* LaO6ScY2 in #146: SevenNet-l3i5+D3(BJ) (machine-learned potential) compression modulus 132 GPa
* (11-20)-oriented C2SiW surface in #160, t_film = 4.7 Å: PBE electronic density of states near the Fermi level (within about 0.2 eV) 0.456 states/eV per atom
* AlGaN2 in #156: PBEsol average volume per atom 10.9 Å^3/atom
* TiMo2TaS8 in Pmm2: rev-vdW-DF2 electronic density of states near the Fermi level (within about 0.4 eV) 0.487 states/eV per atom
* MoSeTe in #164, two-dimensional crystal, 1-layer: HSE06@PBE calculated lowest direct band-gap energy E_dir 1.898 eV
* Al2PSb in #156: PBE compression modulus 61 GPa
* WC-type tantalum nitride, neutral hydrogen interstitial, 36-atom supercell, Ta-rich conditions: PBEsol formation enthalpy 1.00 eV
* (10-10)-oriented LuN3Sc2 surface in #164, t_film = 5.6 Å: PBE E_vac − E_F 3.87 eV
* HgO2Zn in #65: SevenNet-l3i5 (machine-learned potential) average volume per atom 16.0 Å^3/atom
* cobalt(II) selenide in #129, two-dimensional crystal, 4-layer stack: LDA calculated band gap 0.00 eV
* CdMg2O4Zn in #38, aluminum substitutional on zinc, substitution level 1/4: MACE-MPA-0 (machine-learned potential) substitution energy E_sub -3.05 eV
* Al10MoW in #149, neutral aluminum-site vacancy (site 3 of 5), simulation box of 36 atoms: PBE mean radial shift ⟨Δr⟩ of the defect's first neighbours (negative if inward) -0.024 Å, maximum host-atom displacement 0.141 Å
* (100)-oriented PtSnTe4 surface in #12, t_film = 5.5 Å: PBE (remark: doubtful: it includes the strain energy of another functional's geometry) γ_surf 0.02 J/m²
* HfSrTe6 in #38, two-dimensional crystal, 2-layer stack: PBE+D3(BJ) (remark: doubtful) E_vac − E_F 5.00 eV
* HfTi3N2 in Amm2: r²SCAN electronic density of states near the Fermi level (within about 0.2 eV) 0.447 states/eV per atom
* (0001)-oriented Au2Ga2In surface in #194, t_film = 12.8 Å: LDA (remark: doubtful) E_vac − E_F 4.27 eV
* (11-20)-oriented wurtzite magnesium selenide surface in #186, t_film = 8.4 Å: optB88-vdW calculated lowest direct band-gap energy E_dir 3.084 eV [measured: bulk MgSe (zinc blende, F-43m): band gap 4.05 eV (300 K)]
* AgSn2 in #225: PBE lattice constant a 6.794 Å
* NbSSe in #160, two-dimensional crystal, 3-layer stack: LDA electronic density of states near the Fermi level (within about 0.2 eV) 0.888 states/eV per atom
* CoNi2Al3 in P-3m1, (10-10) surface, 14.0 Å film: PBEsol average nearest-neighbour interatomic distance 2.417 Å, slab thickness between the outermost nuclei 12.73 Å, separation of the closest pair of atoms 2.311 Å
* wurtzite ZnO in P63mc, neutral Zn vacancy, 36-atom cell: PBEsol (remark: doubtful: the moment doesn't fit the electron count, so bands are partly filled on this k-mesh) net spin magnetic moment per cell 1.816 Bohr magnetons, highest spin magnetic moment among all atomic sites 0.157 Bohr magnetons
* alpha-tin monoxide, indium substitutional on tin, substitution level 1/16: optB88-vdW (remark: doubtful: it includes the strain energy of another functional's geometry) substitution energy E_sub 0.53 eV
* (11-20)-oriented N2NbV surface in #156, t_film = 9.3 Å: PBE E_vac − E_F 3.83 eV
* (010)-oriented Mo2S4Ti surface in #12, t_film = 4.7 Å: PBEsol γ_surf 1.14 J/m²